Within r2SCAN+rVV10, the band of the O-H stretch of weakly hydrogen-bonded OH bonded to two Hf (one mode per cell) at the reacting site after the step O-H* + HfI4 → O-HfI3* + HI on hydroxylated (-111) face of monoclinic-phase HfO$_2$ with singly coordinated OH at 2.3 nm⁻² and bridging OH at 2.3 nm⁻² (1.3 nm² supercell) (remark: such values missed their lab check in r2SCAN+rVV10; the product may have lower forms) is found to have a harm. freq. of 3609 cm⁻¹ and a harmonic frequency with H replaced by D of 2625 cm⁻¹.
Within GGA-PBEsol, the band of the twist of CH2 bonded to C and Si (mixed with the rock of CH3 bonded to C; the higher in wavenumber of 2 such; one mode per cell) at the reacting site after the step O-H* + Si(nPr)Cl3 → O-Si(nPr)Cl2* + HCl on α-cristobalite SiO$_2$(101) with a single-silanol density of 4.9 nm⁻² (1.6 nm² supercell) (remark: such values missed their lab check in r2SCAN+rVV10; the product may have lower forms) is found to have a harm. freq. of 1178 cm⁻¹.
The band of the bend of SiH bonded to three Si (4 modes per cell) at the reacting site after the step SiH2Cl* → SiH* + HCl(g) (at two bonded surface atoms (Si-SiH2Cl and Si-H)) on otherwise H-terminated Si(110) (1.3 nm² supercell) was studied in rev-vdW-DF2 (remark: the product may have lower forms), where its intensity-weighted band center in the harmonic approximation equals 601 cm⁻¹.
Within rev-vdW-DF2, the band of the symmetric C-H stretch of CH3 bonded to Si (one mode per cell) at the reacting site after the step N-H* + SiMe2(NMe2)2 → N-SiMe(NMe2)2* + CH4 on (0001) surface of β-Si$_3$N$_4$ bearing 6.0 NH$_2$ and 6.0 NH per square nanometer (1.5 nm² supercell) (remark: such values missed their lab check in r2SCAN+rVV10; the product may have lower forms) is found to have a harm. freq. of 2925 cm⁻¹.